First-principles data

Task: estimate the rev-vdW-DF2 result for OOH on Ru(0001) with 2.9 preadsorbed CH₂CHCH₂ per nm² (periodic surface cell of 1.02 square nanometres) (remark: this method missed its lab check on clean surfaces; an adsorbed state may be short-lived; a bond is so stretched that an adsorbate may be little more than its pieces; includes a transfer of charge that depends on the cell, and is probably overstated).
Answer: change in adsorption energy from the clean surface (positive if weaker) 0.30 eV

Q: What does rev-vdW-DF2 give for RhCl₃ on Rh(111) with 9.9 preadsorbed CO per nm² (periodic surface cell of 1.01 square nanometres) (remark: this method missed its lab check on clean surfaces; an adsorbed state may be short-lived; it may split as it lands)?
A: The change in adsorption energy from the clean surface (positive if weaker) is 2.99 eV.

Task: estimate the optB88-vdW//rev-vdW-DF2 result for NH₂ on acac-precovered Mo(110) (1.7 acac/nm²) (1.75 nm² cell, acac: acetylacetonate) (remark: the same calculation in rev-vdW-DF2 missed its lab check on clean surfaces; the search may have missed a lower arrangement of the layer; the clean surface's cell may differ in width).
Answer: change in adsorption energy from the clean surface (positive if weaker) 0.02 eV